Q: What does HSE06 on r2SCAN geometries give for an O atom (bonded to 4 In at 2.11 to 2.36 Å) in In2O3 in the amorphous state (quenched sample no. 2, free of defects) (remark: such values missed their lab check; a learned potential made the glass)?
A: The ¹⁷O C_Q is 4.15 MHz.

Task: estimate the HSE06 on r2SCAN geometries result for an O atom (of a hydroxyl; neighbours Zn at 1.96 Å (which has 4 O), In at 2.10 Å (5 O); H at 0.975 Å; 0.97 Å from the defect) at interstitial H (charge -1; as a hydroxyl; nearest metals Zn at 2.4 Å, Zn at 2.5 Å, In at 2.5 Å, In at 2.9 Å and In at 3.3 Å) in amorphous indium gallium zinc oxide with an atomic ratio of In:Ga:Zn = 5:1:3 (remark: such values missed their lab check; a learned potential made the glass; it may ionize in a larger cell; metals trap two of the electrons, and in HSE06 such forms are almost never as stable as charge +1; includes a lasting rearrangement of the glass).
Answer: ¹⁷O C_Q -6.46 MHz and quadrupolar asymmetry parameter ηQ 0.59

Task: estimate the r²SCAN result for an O atom (bonded to 4 Zn; 2.90 Å from the defect) at interstitial H (charge -1; as H on metal; nearest metals Zn at 1.7 Å, In at 1.9 Å, Zn at 2.4 Å, In at 3.1 Å and Ga at 3.5 Å) in InGaZnO4 in the amorphous state (remark: such values missed their lab check; a learned potential made the glass; usually not the lowest form at this charge).
Answer: ¹⁷O C_Q 2.78 MHz and quadrupolar asymmetry parameter ηQ 0.49

Q: What does HSE06 on r2SCAN geometries give for an O atom (bonded to 4 In; 3.99 Å from the defect) at interstitial H (charge -1; as H on metal; nearest metals Zn at 1.8 Å, In at 2.0 Å, In at 2.1 Å, Zn at 3.2 Å and In at 3.3 Å) in amorphous indium gallium zinc oxide with an atomic ratio of In:Ga:Zn = 10:1:1 (remark: such values missed their lab check; a learned potential made the glass; usually not the lowest form at this charge)?
A: The ¹⁷O C_Q is -0.95 MHz.

Task: estimate the HSE06 on r2SCAN geometries result for an O atom (bonded to 1 Ga and 2 Zn at 1.78 to 1.97 Å) in amorphous indium gallium zinc oxide with an atomic ratio of In:Ga:Zn = 4:2:3 (quenched sample no. 5, free of defects) (remark: such values missed their lab check; a learned potential made the glass; the sign means little, as η is near 1).
Answer: ¹⁷O C_Q 4.03 MHz

Q: What does HSE06 on r2SCAN geometries give for an O atom (bonded to 2 Ga and 1 Zn; 3.54 Å from the defect) at an O vacancy (charge +2; the missing O was bonded to 1 Ga and 2 Zn; nearest metals Zn at 2.1 Å, Ga at 2.5 Å, Zn at 2.5 Å, Ga at 2.6 Å and Ga at 3.7 Å) in amorphous Ga-Zn oxide (Ga:Zn = 1:2) (remark: such values missed their lab check; a learned potential made the glass)?
A: The ¹⁷O C_Q is 5.06 MHz.

Task: estimate the HSE06 on r2SCAN geometries result for an O atom (bonded to 4 Zn; 3.24 Å from the defect) at an O vacancy holding two H (charge +2; as one H on metal and a hydroxyl; the missing O was bonded to 1 Ga and 3 Zn; nearest metals Ga at 1.8 Å, Zn at 2.1 Å, Zn at 2.3 Å, Zn at 2.8 Å and Zn at 3.3 Å) in amorphous In-Ga-Zn oxide (In:Ga:Zn = 1:3:6) (remark: such values missed their lab check; a learned potential made the glass; the structure isn't a minimum in HSE06).
Answer: ¹⁷O C_Q -2.40 MHz

Task: estimate the r²SCAN result for an O atom (bonded to 1 In, 1 Ga and 1 Zn; 3.45 Å from the defect) at interstitial H (charge -1; as H on metal; nearest metals Zn at 1.6 Å, Ga at 2.6 Å, Ga at 2.7 Å, Ga at 3.1 Å and Ga at 3.1 Å) in amorphous indium gallium zinc oxide with an atomic ratio of In:Ga:Zn = 2:3:1 (remark: such values missed their lab check; a learned potential made the glass; usually not the lowest form at this charge; the sign means little, as η is near 1).
Answer: ¹⁷O C_Q -4.65 MHz and quadrupolar asymmetry parameter ηQ 0.98

Q: What does LAK on r2SCAN geometries give for an O atom (neighbours Zn at 1.98 Å (which has 4 O), Zn at 1.98 Å (4 O), Zn at 2.04 Å (4 O), In at 2.09 Å (5 O); 3.14 Å from the defect) at an O vacancy holding one H (charge +1; as H on metal; the missing O was bonded to 1 In, 1 Ga and 1 Zn; nearest metals Zn at 1.8 Å, Ga at 2.0 Å, In at 2.7 Å, Zn at 3.3 Å and Zn at 3.4 Å) in amorphous indium gallium zinc oxide with an atomic ratio of In:Ga:Zn = 5:1:6 (remark: such values missed their lab check; a learned potential made the glass)?
A: The ¹⁷O C_Q is 2.12 MHz and the quadrupolar asymmetry parameter ηQ is 0.68.

Q: What does r²SCAN give for an O atom (bonded to 4 In; 2.76 Å from the defect) at an O vacancy (charge +2; the missing O was bonded to 3 In; nearest metals In at 1.9 Å, In at 2.3 Å, In at 2.4 Å, In at 3.1 Å and Ga at 3.2 Å) in amorphous oxide of In and Ga in the atomic ratio 1:1 (remark: such values missed their lab check; a learned potential made the glass)?
A: The ¹⁷O C_Q is 1.69 MHz and the quadrupolar asymmetry parameter ηQ is 0.75.

Task: estimate the LAK on r2SCAN geometries result for an O atom (bonded to 3 In and 1 Zn; 2.92 Å from the defect) at interstitial H (charge +1; as a hydroxyl; nearest metals Zn at 2.3 Å, Zn at 2.3 Å, Zn at 2.5 Å, In at 2.6 Å and In at 2.7 Å) in amorphous indium gallium zinc oxide with an atomic ratio of In:Ga:Zn = 3:1:2 (remark: such values missed their lab check; a learned potential made the glass).
Answer: ¹⁷O C_Q 1.24 MHz

Task: estimate the HSE06 on r2SCAN geometries result for an O atom (bonded to 3 In and 1 Ga; 3.85 Å from the defect) at interstitial H (charge -1; as a hydroxyl; nearest metals Zn at 2.3 Å, Ga at 2.5 Å, In at 2.5 Å, Zn at 2.7 Å and Ga at 2.8 Å) in amorphous indium gallium zinc oxide with an atomic ratio of In:Ga:Zn = 4:1:1 (remark: such values missed their lab check; a learned potential made the glass; it may ionize in a larger cell; metals trap two of the electrons, and in HSE06 such forms are almost never as stable as charge +1).
Answer: ¹⁷O C_Q 1.98 MHz